First-principles data

Compound	Space group	Case	Method	Remark	⁶⁹Ga isotropic hyperfine coupling [MHz]	⁶⁹Ga anisotropic hyperfine parameter b (A∥ = a + 2b) [MHz]
wurtzite GaN	P63mc	Fe on Ga's site next to Mg on Ga's site, charge 0, spin 2, about Cs symmetry, nucleus: Ga with 4 N at 1.94 to 1.96 Å, 3.21 Å from the atom with the most spin, mean of 2 alike	PBEsol on HSE06 geometries	the isotropic part lacks core polarization	13.0	1.70